{"formula": "clean InAs(110)", "case": "etch step *InBr + Br2(g) → *InBr-Br + Br (on 1 As), where Br is shared with In (Br2 splitting its Br-Br bond; once the site has reacted with 1 Br2), surface unit cell of 1.57 nm²", "xc": "r2SCAN+rVV10", "remark": "the saddle covers only a later part of the step", "Bader atomic charge of the reacting indium atom in the transition-state structure [e]": 0.82, "Bader atomic charge of the reacting arsenic atom in the transition-state structure [e]": -0.61}
{"formula": "In₂O₃(111) (bixbyite, Ia-3, fluorinated surface, 3.4 F/nm²)", "case": "ligand transfer F* + SiBr4 → Br* + SiFBr3, which hands Br to a top In atom (originally bonded to 3 O and 3 F), surface unit cell of 1.78 nm²", "xc": "r2SCAN+rVV10", "Bader atomic charge of the reacting indium atom in the transition-state structure [e]": 2.01, "Bader atomic charge of the reacting fluorine atom in the transition-state structure [e]": -0.87, "Bader atomic charge of the reacting silicon atom in the transition-state structure [e]": 2.72, "Bader atomic charge of the reacting bromine atom in the transition-state structure [e]": -0.58}